Computed values

| crystal | space group | system | functional | calculated energy band gap [eV] | experiment |
|---|---|---|---|---|---|
| Cu2O | Pn-3m | (111) surface, 4.8 Å film | r2SCAN | 0.94 | bulk Cu2O (Pn-3m): band gap = 2.1 eV (direct) |